{"compound": "monoclinic KTlMn2Cl6", "space_group": "#15", "method": "r²SCAN+U+rVV10", "volume [Å³ per atom]": 29.1}
{"compound": "EuCo2Al9", "space_group": "P6/mmm", "method": "DFT (r2SCAN)", "resistivity times mean free path along worst axis [×10⁻¹⁶ Ω m²]": 39.5, "spin polarisation of current [%]": -9}
{"compound": "trigonal KNiIO6 (potassium nickel(IV) periodate)", "space_group": "#149", "method": "DFT (r2SCAN)", "calculated least direct gap with spin-orbit coupling [eV]": 1.74}
{"compound": "trigonal CsHgMoCl6", "space_group": "#149", "method": "r²SCAN+SOC", "magnetic anisotropy constant [MJ/m³]": -0.032, "magnetic anisotropy energy [meV per magnetic atom]": -0.058}